Formula	Space group	Theory	Remark	Formation energy per atom [eV/atom]
MoSnS4	P-6m2	PET-MAD-S 1.6 (machine-learned potential)	doubtful: it includes the strain energy of another functional's geometry	-0.50
Ga8P3As5	Amm2	LDA	-	-0.36
Cu2GeO2	C2/c	GGA-PBE	doubtful: it includes the strain energy of another functional's geometry	-0.64
AlGaIn2P4	I-4	PBE+D3	doubtful: it includes the strain energy of another functional's geometry	-0.39